Zn₀.₁₈₇₅Cd₀.₈₁₂₅Se/gallium antimonide heterojunction (substrate: GaSb(110)) by HSE06 with spin–orbit coupling (remark: this method failed a lab check: barrier for electrons) => CBM of GaSb relative to Zn₀.₁₈₇₅Cd₀.₈₁₂₅Se 0.667 eV
VRh3 on Ge(111) by DFT-r2SCAN => specific interface energy γ_i 0.39 J/m2
scandium trialuminide (111) on barium fluoride (111) by r2SCAN+rVV10 with HSE06 band edges => electron injection barrier 2.55 eV
arsenic trisulfide (010)/ScAlN₂(110) [wurtzite (10-10)] by r2SCAN+rVV10 => work of interfacial separation 0.91 J/m2, shortest interfacial contact distance 1.84 angstrom, interfacial dipole energy 1.30 eV
rhodium(111) on lanthanum scandate (001) by r2SCAN+rVV10 (remark: this method failed a lab check: a work of adhesion's change between two substrates) => work of separation (WoS) 1.67 J/m2, W_ad (capped at 2γ_metal) 1.67 J/m2, θ_c 112 degrees
silicon(110)–palladium monosilicide interface, with segregated W by DFT-r2SCAN => specific interface energy γ_i 1.12 J/m2
V2B3 on diamond(110) by r2SCAN with HSE06 band edges (remark: this method failed its lab check) => electron injection barrier 4.28 eV, hole injection barrier 1.02 eV
germanium(111)–Mo₃Os interface by DFT-r2SCAN => specific interface energy γ_i 1.09 J/m2
N-for-Si substitution at the rough interface of SiO₂ with (001)-oriented Si, 1.69×10¹⁴ cm⁻² by DFT-r2SCAN (remark: another sort of site lies lower; a lone dopant may differ; an idealized interface; this method failed its lab check) => electron potential energy step due to the dopant, SiO₂ side minus Si side -0.06 eV
epitaxial SrZr₀.₇₅Ti₀.₂₅O₃/germanium(001), with 0 added O atoms by r2SCAN+rVV10 (remark: not checked against measurements) => normal component of the film's electronic dielectric tensor 4.48
Cr3Ru on amorphous HfO2 by DFT-r2SCAN (remark: a learned potential made the glass; this method failed a lab check: effective work function on HfO₂) => effective gate work function φ_m,eff 4.028 eV
niobium arsenide (101)/YAG(110) by r2SCAN+rVV10 => shortest interfacial contact distance 1.83 angstrom, interfacial dipole energy 0.96 eV